Q: What does RPBE give for pseudomorphic Cu on clean cubic TaN(100) (remark: the same calculation in r2SCAN+rVV10 missed its lab check on wetting; depends on the slab's thickness, as the crystal is unstable; a layer relaxed to another structure in this method; includes a change of the substrate itself; a soft, vacancy-free slab, unlike the real crystal)?
A: The ΔE per atom for adding monolayer 2 from unstrained bulk metal is -0.40 eV.